Simulation summary

reaction Rh(MeCp)(chd)* → Rh(cyclo[CH2CHCHCHCHCH])(MeCp)* + H* on Rh(211) precovered with 7.9 O per nm², 1.78 nm² cell, chd: 1,3-cyclohexadiene by rev-vdW-DF2 (remark: this method missed its lab check on clean surfaces' barriers; the surface itself rearranges; the layer rearranges into a higher form than its reference, and a lower one may exist; it binds differently on the clean surface; the clean surface's value is doubtful) -> TS energy shift, covered minus clean surface, gas-referenced 2.82 eV
Ru(Me-amd)2(CO)2/SiH4 thermal ALD process for Ru on Ru(10-11), doses: 10 Pa for 2 s then 100 Pa for 10 s, with 5 s purges, Me-amd: N,N'-dimethylacetamidinate by a mean-field microkinetic model on optB88-vdW//rev-vdW-DF2 (worse than guessing on published processes) (remark: this model missed its lab check; the precursor already loosens a ligand as it lands; the model has no sink for the precursor's carbon, so any that stays limits growth; no growth of Ru, with solid Si favoured; that may be false, as this functional puts deposition too far uphill) -> net growth per cycle (GPC) of Ru at 100 °C 0.00 atoms/nm², net growth per cycle (GPC) of Ru at 200 °C 0.00 atoms/nm², net growth per cycle (GPC) of Ru at 300 °C 0.00 atoms/nm², net growth per cycle (GPC) of Ru at 400 °C 0.00 atoms/nm²
beryllium telluride (space group F-43m) by DFT-PBEsol -> a 5.612 angstrom [expt.: a = 5.61 Å (sphalerite)]
4H-SiC(0001) surface with every top Si atom bearing one H, once 6.1 HF/nm² have been adsorbed, 0.98 nm² cell by r2SCAN+rVV10 (remark: a rebuilt layer, which a real surface needn't reach; on the hexagonally stacked one of this polytype's two terraces; this method missed its lab check on level shifts) -> ΔE_vac vs. the unmodified surface (referenced to the potential deep in the slab) 0.60 eV
the reaction SiHCl3* → SiHCl2* + Cl* on Si-terminated tetragonal MoSi2(112) precovered with 4.0 N(CH3)2 per nm², 1.24 nm² cell by rev-vdW-DF2 (remark: not checked against measurements) -> energy of reaction with all species adsorbed separately -0.42 eV
P (space group Cmce), black-phosphorus-type structure, axes a < c < b, in tension along [001], other stresses relaxed by rev-vdW-DF2 -> true stress in tension at 30% strain 7.45 GPa, true stress in tension at 32.5% strain 7.37 GPa, true stress in tension at 35% strain 6.99 GPa
cubic BAs (space group F-43m), Na on B's site, charge -2, Na relaxed off the site, like an interstitial beside a vacancy by HSE06 (partly with r2SCAN force constants) + T-matrix (remark: not checked against measurements; from a small supercell, whose images affect the defect strongly; rough, as a distortion around the defect is nearly unstable) -> lowest resonance frequency of phonon scattering from scattering phase shifts, sharp and broad resonances alike 2.2 THz
Si3H8* → SiH3SiH2* + SiH3* step on Si-terminated C54 TiSi2(111) at an I pre-coverage of 5.9 nm⁻², 1.36 nm² cell by rev-vdW-DF2 (remark: this method missed its lab check on clean surfaces' barriers; the layer rearranges into a higher form than its reference, and a lower one may exist; the surface itself rearranges; the layer has a lower arrangement that the search missed) -> reverse activation energy relative to the separately adsorbed products 1.56 eV